Calculations on the recoil ejection of Si from the surface of Si(111), with one H on each top Si atom, then modified (added HF: 1.7 per nm²) (kick along the outward normal to the Si atom and not to its ligands, which has 1 Si-Si, 2 Si-F and 1 Si-H bonds to the surface or its ligands and lies 0.65 Å below the highest atom, 1.15 nm² cell at 0 K, one trajectory after a recoil of 5.19 eV, the departing fragment being the kicked atoms with any ligands that hung on them, less any that have broken away) with r²SCAN molecular dynamics (remark: may be off, as the trajectory didn't conserve energy well) yield a magnetic moment within the departing fragment's atomic spheres (at 21.96 fs) of 0.00 μB, a magnetic moment within the departing fragment's atomic spheres (at 49.67 fs) of 0.33 μB, a magnetic moment within the departing fragment's atomic spheres (at 81.43 fs) of 0.41 μB and a magnetic moment within the departing fragment's atomic spheres (at 118 fs) of 0.27 μB. Calculations on the recoil ejection of Hf from the surface of amorphous HfO2 with 6.7 OH per nm², then modified (OH replaced by Br: 3.3 per nm²) (kick along the outward normal to the Hf atom, which has 5 Hf-O and 2 Hf-Br bonds to the surface and lies 3.55 Å below the highest atom, 1.19 nm² cell at 0 K, one trajectory after a recoil of 22.43 eV, the departing fragment being the kicked atoms with any ligands that hung on them, less any that have broken away) with r²SCAN molecular dynamics (remark: may be off, as the trajectory didn't conserve energy well; a learned potential made the glass) yield a magnetic moment within the departing fragment's atomic spheres (at 11.8 fs) of 0.00 μB, a magnetic moment within the departing fragment's atomic spheres (at 22.3 fs) of 0.00 μB, a magnetic moment within the departing fragment's atomic spheres (at 35.8 fs) of 0.00 μB, a magnetic moment within the departing fragment's atomic spheres (at 49.3 fs) of 0.00 μB, a magnetic moment within the departing fragment's atomic spheres (at 64.64 fs) of 0.00 μB and a magnetic moment within the departing fragment's atomic spheres (at 80.17 fs) of 0.00 μB.